Pt4Bi7Sb (No. 146) was studied in vdW-DF-cx (remark: doubtful: it includes the strain energy of another functional's geometry), where its ΔE_mix vs. Pa-3 PtBi2 and Pa-3 PtSb2 equals 4.852 meV per atom.